Simulation summary

free-standing fluorite (Fm-3m) CeO$_{2}$(111) slab with 5 cation layers, ε$_{xx}$ = ε$_{yy}$ = +2%, clean slab by r2SCAN+rVV10 (remark: not checked against measurements) → avg. cation Bader charge, cation layer no. 1 from surface, avg. of both faces 2.37 e, avg. cation Bader charge, cation layer no. 2 from surface, avg. of both faces 2.39 e, avg. cation Bader charge, cation layer no. 3 from surface, avg. of both faces 2.39 e